Within r²SCAN+rVV10, triclinic C28H16Cd2N4O8 [P-1] is found to have a single-crystal elastic constant C44 of 9.5 GPa, a single-crystal elastic constant C55 of 7.7 GPa, a single-crystal elastic constant C66 of 32.9 GPa, a single-crystal elastic constant C14 of -16.0 GPa, a single-crystal elastic constant C15 of 9.5 GPa and a single-crystal elastic constant C16 of -13.2 GPa.